| formula | symmetry | case | functional | remark | result |
|---|---|---|---|---|---|
| wurtzite GaN | P63mc | Sc on Ga's site next to a vacancy of Ga, charge 0, spin 3/2, about Cs symmetry | r²SCAN on HSE06 geometries | - | net spin on all the Ga atoms -0.05 electrons; net spin on all the N atoms 3.05 electrons; net spin on all the Sc atoms 0.00 electrons |
| carbon diffusing along a symmetric Σ3 (111)[1$\bar{1}$0] tilt grain boundary in BCC molybdenum | - | - | RPBE | the same calculation in r2SCAN missed its lab check | energy of the substitutional C above the most stable state of C there 1.18 eV; energy of the interstitial C above the most stable state of C there 0.00 eV |
| cubic zirconium monocarbide | Fm$\bar{3}$m | Co diffusion via vacancies, on Zr's site, paired with a vacancy of Zr, rich limits set by the pure elements or spontaneous vacancies, ignoring other compounds | RPBE on r²SCAN geometries | the same calculation in r2SCAN missed its lab check; a lower path may be missing; diffusion in real samples may be far faster | activation energy of diffusion with equilibrium vacancies (Zr-rich) 8.35 eV; activation energy of diffusion with equilibrium vacancies (C-rich) 7.48 eV |
| clean monoclinic HfO$_{2}$($\bar{1}$11) surface | - | surface Hf atom (bonded to 6 O, and to Cl of the adsorbate; 1.1 Å below the adsorbate-free surface's top heavy atom; one of 2 alike) beside intact adsorbed AlCl3, coverage 0.76 per nm² | r²SCAN on r²SCAN+rVV10 geometries | - | Bader charge of Hf (ground state) 2.64 e; Bader charge of Hf (with the core hole, counting its charge) 2.77 e |
| HZO | Pc | La substituting for Hf adjacent to Al substituting for Zr (La$_{\mathrm{Hf}}$–Al$_{\mathrm{Zr}}$), polar orthorhombic phase, Hf and Zr in alternate (001) planes, charge -1, spin 1/2, about C1 symmetry, nucleus: Hf with 7 O at 2.05 to 2.27 Å, 2.11 Å from the atom with the most spin | HSE06 | this charge is never the stable one; the isotropic part lacks core polarization | principal ¹⁷⁷Hf hyperfine value (smallest in size) -22.8 MHz; principal ¹⁷⁷Hf hyperfine value (middle in size) -23.7 MHz; principal ¹⁷⁷Hf hyperfine value (largest in size) -24.6 MHz |
| sinoite (disilicon dinitride oxide) | - | P substituting for Si adjacent to Al substituting for Si (P$_{\mathrm{Si}}$–Al$_{\mathrm{Si}}$), in its lowest form at each charge | HSEsol | not checked against measurements | transition level above valence band (+1/0) 0.16 eV; pressure coefficient of the transition level's height above the valence band (+1/0) 16 meV/GPa; pressure coefficient of the transition level's depth below the conduction band (+1/0) 43 meV/GPa |
| clean Cu(111) surface | - | band of the symmetric C-H stretch of CH3 bonded to N (2 modes per cell) at the reacting site after the step SiMe3(NMe2) → SiMe3* + NMe2*, 0.9 nm² cell | r²SCAN+rVV10 | the product may have lower forms | mean length of the stretching bonds 1.102 Å; Cartesian force constant between the bond's two atoms (along the bond) 26.7 eV/Å² |
| pristine W(110) after an uptake of 14.2 F atoms nm⁻² | - | recoil ejection of F from the surface, kick along the outward normal to the F atom, which has 2 F-W bonds to the surface and is outermost, 0.85 nm² cell at 0 K, one trajectory after a recoil of 5.66 eV | r²SCAN molecular dynamics | - | greatest force pulling the F back 3.32 eV/Å; rise of the F at the greatest force 0.54 Å; angle of its flight from the normal (as the F comes clear) 4 degrees; kinetic energy of its lateral motion (as the F comes clear) 0.00 eV; kinetic energy of the slab (as the F comes clear) 0.15 eV; largest displacement in the slab (as the F comes clear) 0.13 Å |
| gaseous AlMe2(SMe) | - | name: (methanethiolato)dimethylaluminium | binary-encounter-Bethe (BEB) theory on G0W0 levels//ωB97X-D3(BJ) | not checked against measurements | electron energy at the peak of the ionization cross section 64 eV |
| w-AlN(0001) capacitor (Pt(111) electrodes, shorted, V = 0) | - | 8 cation planes thick, fcc Pt strained to fit the film, abrupt single-domain model, with 1/3 N removed for each outermost cation at its top interface, polarized away from the top interface, planes counted from the interface that the polarization points away from | r²SCAN+rVV10 | not checked against measurements; an electrode reconstructed | density of states at the Fermi level in cation plane 1 0.013 per eV per cation; density of states at the Fermi level in cation plane 2 0.00086 per eV per cation; density of states at the Fermi level in cation plane 3 0.00010 per eV per cation; density of states at the Fermi level in cation plane 4 1.9e-05 per eV per cation; density of states at the Fermi level in cation plane 5 5e-05 per eV per cation; density of states at the Fermi level in cation plane 6 0.00028 per eV per cation |
| the gas-phase dissociative ionization e⁻ + SeH(hmds) → SeH⁺ + hmds + 2 e⁻ | - | hmds: bis(trimethylsilyl)amido | B2GP-PLYP-D3(BJ)//ωB97X-D3(BJ) | not checked against measurements | thermochemical threshold energy at 0 K 12.33 eV |
| LiNbO3-type lithium tantalate | - | Cd substituting for Li (Cd$_{\mathrm{Li}}$) | r²SCAN | this charge state isn't settled | distance from the Cd atom to its nearest neighbour, O (charge 0) 2.14 Å; displacement of the Cd atom from the lattice site (charge 0) 0.20 Å |
| cubic elemental silver | Fm$\bar{3}$m | unsupported 0.71-nm-thick nanosheet with (111) faces, made, 3 atomic layers, with 6.9 N atoms/nm² adsorbed in an ordered layer on the top face | PBEsol on rescaled r²SCAN geometries | not checked against measurements | adsorption energy per N atom (against ½ N2, negative if bound, without zero-point energy) 2.96 eV |
| zinc blende AlN with Mg on 25% of the cation sites and Zr on 25% of the cation sites | - | stress-free, one quasi-random Al24Mg12Zr12N48 cell | LDA | not checked against measurements | energy relative to the wurtzite phase -23.5 meV per formula unit |
| amorphous In-Ga oxide (In:Ga = 1:1) | - | Ga atom (bonded to 4 O; 2.67 Å from the defect) at interstitial H (charge +1; as a hydroxyl; nearest metals Ga at 2.4 Å, Ga at 2.7 Å, In at 2.8 Å, In at 2.8 Å and In at 2.8 Å) | r²SCAN | not checked against measurements; a learned potential made the glass; without the cell's charged background, about 0.2 eV higher per unit of positive charge; with the core hole its sign may differ | initial-state Ga 1s binding-energy shift (relative to its element's mean in the defect-free film) -0.17 eV; initial-state Ga 1s binding-energy shift (relative to the same atom without the defect) 0.23 eV |
| gas-phase ligand-exchange reaction IrCl3 + Al(C2H5)3 → Ir(C2H5)Cl2 + Al(C2H5)2Cl | - | - | ωB97M-V//ωB97X-D3(BJ) | not checked against measurements; a species has a lower, rearranged form; strong spin-orbit coupling is left out | reaction enthalpy at 298 K -191.8 kJ/mol; Gibbs energy of reaction at 100 °C and 1 bar -194.2 kJ/mol; Gibbs energy of reaction at 200 °C and 1 bar -195.1 kJ/mol; Gibbs energy of reaction at 300 °C and 1 bar -196.1 kJ/mol; Gibbs energy of reaction at 400 °C and 1 bar -197.1 kJ/mol |
| amorphous In-Zn-O with In:Zn = 2:1 | - | O atom (bonded to 3 In at 2.04 to 2.12 Å) (the higher in coupling of 2 such), defect-free, quenched sample 3 | r²SCAN with semicore states | such values missed their lab check; a learned potential made the glass | quadrupole coupling C_Q of ¹⁷O 3.98 MHz |
| wurtzite GaN with 16.7% In on the cation sublattice | - | (0001) film at +1% biaxial strain, one quasi-random Ga40In8N48 cell, lowest unconstrained path found for polarization reversal in 48 formula units | HSE06 on r²SCAN+rVV10 geometries | - | calculated band gap (at the transition state) 2.49 eV |
| the gas-phase oxidative addition RuCl2(CO)2 + N2H4 → Ru(NH2)2Cl2(CO)2 | - | - | PW6B95-D3(BJ)//ωB97X-D3(BJ) | the same calculation in ωB97M-V missed its lab check on transition metals' reaction enthalpies | reaction enthalpy at 298 K -74.3 kJ/mol |
| cubic dicopper oxide | Pn$\bar{3}$m | Na substituting for Cu adjacent to Na substituting for Cu (Na$_{\mathrm{Cu}}$–Na$_{\mathrm{Cu}}$), charge 0 | r²SCAN | such values missed their lab check, which had only other elements | initial-state Cu 2p binding-energy shift from the perfect crystal (one atom 4.7 Å from the defect's centre) -0.50 eV; initial-state Cu 2p binding-energy shift from the perfect crystal (mean over 2 atoms 5.8 Å from the defect's centre) 0.23 eV; initial-state Cu 2p binding-energy shift from the perfect crystal (one atom 7.1 Å from the defect's centre) 0.41 eV |
| Al(N(CH3)2)3 adsorbed on Al/Ni-terminated NiAl(110) precovered with 6.1 Cl per nm² | - | 1.64 nm² cell | RPBE//rev-vdW-DF2 | the same calculation in rev-vdW-DF2 missed its lab check on clean surfaces; the search may have missed a lower arrangement of the layer | adsorption energy (negative if bound) 0.35 eV; change in adsorption energy from the clean surface (positive if weaker) 1.10 eV |
| monoclinic ZrO$_{2}$, space group P21/c, with Sn substituted on 6.25% of the cation sublattice | - | clamped to the polar phase's (111) plane at 0% biaxial strain, in its own lowest orientation, one quasi-random Zr30Sn2O64 cell | r²SCAN | not checked against measurements; the monoclinic phase is strongly distorted | shortest edge of the pseudocubic cell 5.099 Å; middle edge of the pseudocubic cell 5.205 Å; longest edge of the pseudocubic cell 5.434 Å |
| low-cristobalite SiO$_{2}$ (101) facet terminated by single silanols at 4.9/nm² | - | S atom (in a molecule with no bond to the surface; bonded to 2 C; accepting an H bond from O) of intact adsorbed Et2S, coverage 0.61 per nm² | r²SCAN ΔSCF on r²SCAN+rVV10 geometries | not checked against measurements | core-level S 2p3/2 binding-energy shift (relative to S bonded to 2 C in gaseous Et2S) 0.07 eV; initial-state part of the S 2p3/2 shift (relative to S bonded to 2 C in gaseous Et2S) 0.84 eV; final-state (screening) part of the S 2p3/2 shift (relative to S bonded to 2 C in gaseous Et2S) -0.77 eV |
| near-interface Ga vacancy, SiO$_{2}$ on the polar faces of Al$_{0.25}$Ga$_{0.75}$N | - | 5.8 Å into the Al0.25Ga0.75N from interface 1, the metal face, (0001), of Al0.25Ga0.75N against SiO2, at a site bonded to 4 N | TASK | one site in one model; the same calculation in HSE06 missed its lab check | transition level above valence band of Al0.25Ga0.75N (0/-1) 0.98 eV |